First-principles data

Sc9In3N2 [P-3m1] | r²SCAN | volume 19.3 Å³ per atom
RbBaP [F-43m] | PET-OMAD-S (machine-learned potential) (remark: without LO-TO splitting) | top optical phonon 161 cm⁻¹
Au3AsS4 [Pmn21, #31] | PET-MAD-S 1.6 (machine-learned potential) | lowest optical phonon at the zone centre (negative if imaginary) 10.44 cm⁻¹
V2MoSe6 [P-1], C2/m order | HSE06+D3(BJ) | density of states within about 0.4 eV of the Fermi level 0.226 states/eV per atom
Sn3SeSTe [C2/c, #15] | SevenNet-0 (machine-learned potential) | lowest optical phonon at the zone centre (negative if imaginary) -81.59 cm⁻¹
VFe5S8 [Pm, #6], (001) in-plane biaxial strain of -2.4% | PBEsol | computed band gap 0.00 eV
TaPt6Pb [Amm2, #38], under biaxial strain of +1% in the (100) plane, other dimensions fixed | r²SCAN | density of states within about 0.4 eV of the Fermi level 0.501 states/eV per atom | energy relative to the unstrained cell 4.217 meV/atom | mean in-plane stress, positive in tension 3.966 GPa
AlB5N6 [P3m1, #156] | GW (G0W0 from PBE) | computed smallest direct gap 6.542 eV
AuF3 [C2/m, #12] | r²SCAN | computed smallest direct gap 1.838 eV
Mn2Ni3Ge [P63/mmc, #194] | LDA | computed band gap 0.00 eV
BaMg2La [Fm-3m, #225] | SevenNet-0 (machine-learned potential) | longitudinal speed of sound in a polycrystal 2.999 km/s | transverse speed of sound in a polycrystal 1.454 km/s | elastic Debye temperature 147.4 K
EuSrTi2O6 [I-42m, #121], at 4 gigapascals | PBEsol | lattice constant a 5.415 Å | lattice constant c 7.800 Å | density 6.262 g/cm³ | mean distance to the nearest neighbour 2.059 Å | shortest distance from Sr to its first shell of neighbours 2.547 Å | longest distance from Sr to its first shell of neighbours 2.944 Å